DFT results

anisotropic Eliashberg theory in r2SCAN predicts that PrAgAl2 [R-3m] has a superconducting temperature by anisotropic Eliashberg theory in r2SCAN, with any correction for spin-orbit coupling of 2.0 K.
anisotropic Eliashberg theory in r2SCAN gives Cu$_{2}$Ni$_{4}$Sr$_{3}$P$_{6}$ [Immm, #71] a superconducting temperature by anisotropic Eliashberg theory in r2SCAN, with any correction for spin-orbit coupling of 1.6 K.
anisotropic Eliashberg theory in r2SCAN predicts that Ga$_{5}$Ru$_{6}$Ge [Cmmm, #65] has a superconducting temperature by anisotropic Eliashberg theory in r2SCAN, with any correction for spin-orbit coupling of 7.7 K.
anisotropic Eliashberg theory in r2SCAN gives CaRu2As2 [I4/mmm] a superconducting temperature by anisotropic Eliashberg theory in r2SCAN, with any correction for spin-orbit coupling of 0.0 K.
anisotropic Eliashberg theory in r2SCAN gives Ru$_{2}$GeP [P2$_{1}$/c, #14] a superconducting temperature by anisotropic Eliashberg theory in r2SCAN, with any correction for spin-orbit coupling of 0.0 K.
anisotropic Eliashberg theory in r2SCAN predicts that YTiB4 [P6/mmm] has a superconducting temperature by anisotropic Eliashberg theory in r2SCAN, with any correction for spin-orbit coupling of 0.0 K.
anisotropic Eliashberg theory in r2SCAN gives Ho$_{5}$SiSe$_{5}$ [C2/m, #12] a superconducting temperature by anisotropic Eliashberg theory in r2SCAN, with any correction for spin-orbit coupling of 0.0 K.
anisotropic Eliashberg theory in r2SCAN predicts that ZnSc$_{2}$ [I4/mmm, #139] has a superconducting temperature by anisotropic Eliashberg theory in r2SCAN, with any correction for spin-orbit coupling of 0.9 K.
anisotropic Eliashberg theory in r2SCAN predicts that Ho$_{3}$N$_{2}$Se [P6$_{3}$/mmc, #194] has a superconducting temperature by anisotropic Eliashberg theory in r2SCAN, with any correction for spin-orbit coupling of 0.0 K.
anisotropic Eliashberg theory in r2SCAN gives Ti$_{3}$N$_{2}$ [R$\bar{3}$c, #167] a superconducting temperature by anisotropic Eliashberg theory in r2SCAN, with any correction for spin-orbit coupling of 0.3 K.
anisotropic Eliashberg theory in r2SCAN gives Ti$_{3}$GaN$_{2}$ [P6$_{3}$/mmc, #194] a superconducting temperature by anisotropic Eliashberg theory in r2SCAN, with any correction for spin-orbit coupling of 5.9 K.
anisotropic Eliashberg theory in r2SCAN predicts that AlLa [Cmcm, #63] has a superconducting temperature by anisotropic Eliashberg theory in r2SCAN, with any correction for spin-orbit coupling of 0.0 K.
anisotropic Eliashberg theory in r2SCAN gives In4Se3S2 [C2/m] a superconducting temperature by anisotropic Eliashberg theory in r2SCAN, with any correction for spin-orbit coupling of 1.1 K.
anisotropic Eliashberg theory in r2SCAN gives beta-ZrSi a superconducting temperature by anisotropic Eliashberg theory in r2SCAN, with any correction for spin-orbit coupling of 0.0 K.
anisotropic Eliashberg theory in r2SCAN predicts that CdTi$_{3}$C$_{2}$ [P6$_{3}$/mmc, #194] has a superconducting temperature by anisotropic Eliashberg theory in r2SCAN, with any correction for spin-orbit coupling of 0.0 K.
anisotropic Eliashberg theory in r2SCAN predicts that ZrB [R$\bar{3}$m, #166] has a superconducting temperature by anisotropic Eliashberg theory in r2SCAN, with any correction for spin-orbit coupling of 0.0 K.